DFT results

ordered HgTe<sub>0.75</sub>Se<sub>0.25</sub> [P-43m] was studied in DFT-PBE, where its highest zone-centre vibration of the computed cell equals 135.9 cm⁻¹ and its energy of mixing from HgSe and HgTe in the F-43m structure equals 8.116 meV/atom.